Computed values

Calculations on AcNaPo$_{2}$ (space group No. 166) with GGA-PBEsol yield a bulk modulus of 24 GPa.

With GGA-PBEsol, we obtain for Ni$_{8}$W (space group No. 139) a bulk modulus of 247 GPa.

With MACE-MPA-0 (machine-learned potential), we obtain for CoFe$_{3}$Mn$_{6}$Ge$_{6}$ (space group No. 149) a bulk modulus of 104 GPa.

With MACE-MPA-0+D3(BJ) (machine-learned potential), we obtain for Sb$_{2}$STe$_{2}$ (space group No. 6) a bulk modulus of 30 GPa.

With PET-OMat-S (machine-learned potential), we obtain for Al$_{6}$PtNiCo$_{4}$ (space group No. 12) a bulk modulus of 165 GPa.

With GGA-PBEsol, we obtain for In$_{2}$Ti$_{5}$Sb (space group No. 139) a bulk modulus of 119 GPa.

Calculations on ZnRu$_{4}$Ti$_{3}$ (space group No. 166) with GGA-PBEsol yield a bulk modulus of 228 GPa.

With PET-MAD-S 1.6 (machine-learned potential), we obtain for Li2RaSnSe4 (space group I-42m) a bulk modulus of 37 GPa.

Calculations on La3Pt4Zn2Cd2 (space group Imm2) with PET-OMAD-S (machine-learned potential) yield a bulk modulus of 91 GPa.

Calculations on Mn$_{5}$V$_{4}$Nb (space group No. 123) with GGA-PBEsol yield a bulk modulus of 256 GPa.

Calculations on ordered Mg$_{0.2}$Cd$_{0.2}$Hg$_{0.6}$O (space group No. 8) with MACE-MPA-0 (machine-learned potential) yield a bulk modulus of 99 GPa.

With PET-OMAD-S (machine-learned potential), we obtain for Ca3SiN3 (space group R-3) a bulk modulus of 97 GPa.

With GFN1-xTB (tight binding), we obtain for Sn$_{3}$Ge$_{5}$Si$_{4}$ (space group No. 6) a bulk modulus of 68 GPa.

With PET-OMat-S (machine-learned potential), we obtain for Ag$_{3}$Br$_{2}$Cl$_{3}$ (space group No. 8) a bulk modulus of 12 GPa.

Calculations on Al$_{2}$W$_{3}$Ti$_{3}$C$_{4}$ (space group No. 156) with PET-OMat-S (machine-learned potential) yield a bulk modulus of 186 GPa.

Calculations on Au8CuGe2 (space group C2/m) with GGA-PBEsol yield a bulk modulus of 137 GPa.